DFT results

crystal	system	method	remark	Δz of the departing fragment at 39.03 fs [Å]	Δz of the departing fragment at 89.67 fs [Å]	Δz of the departing fragment at 179.27 fs [Å]	Δz of the departing fragment at 522.1 fs [Å]	Δz of the departing fragment at 1133.74 fs [Å]	Δz of the departing fragment at 1285.68 fs [Å]
initially clean Al(111) with 10.9 Br atoms added per nm²	recoil ejection of AlBr2 from the surface, 1.834 eV recoil of AlBr2 as a whole along the outward surface normal, 2 Al-Br bonds to the surface, Al 2.06 Å below the highest atom, 0.83 nm² cell, 0 K, single trajectory, departing fragment = kicked atoms plus any ligands still attached, minus any atoms that broke away	r²SCAN molecular dynamics	may be off, as the trajectory didn't conserve energy well	0.51	1.01	1.50	2.00	2.51	3.00